Computed values

- Mg2Zn2SiGeO8 (Cm): HSE03 (remark: doubtful: it includes the strain energy of another functional's geometry) energy of mixing ΔE_mix (reference states: MgZnSiO4 and MgZnGeO4, both in space group Cm) 1.392 meV/atom